Simulation summary

compound & symmetry & system & theory & remark & axial ⁹¹Zr hyperfine coupling b (A∥ = a + 2b) [MHz] \\
\hline
monoclinic zirconium(IV) oxide & No. 14 & O–Cl defect pair (O$_{\mathrm{i}}$–Cl$_{\mathrm{O}}$), charge -2, spin 1/2, on the O site with 3 Zr at a mean 2.09 Å, about C1 symmetry, nucleus: Zr with 7 O at 2.06 to 2.28 Å, 3.15 Å from the atom with the most spin & r2SCAN on HSE06 geometries & hardly checked against measurements for such a metal; the orbital term is left out, and may be large; the isotropic part lacks core polarization; in a test radical the isotropic part was over 25% off the all-electron value & -5.55 \\
ordered Hf$_{0.5}$Zr$_{0.5}$O$_{2}$ & No. 7 & Al–Al defect pair (AlHf–AlHf), polar orthorhombic phase, Hf and Zr in alternate (001) planes, charge -1, spin 1/2, about C1 symmetry, nucleus: Zr with 7 O at 2.03 to 2.33 Å, 2.22 Å from the atom with the most spin & HSE06 & this charge is never the stable one; the isotropic part lacks core polarization & -0.55 \\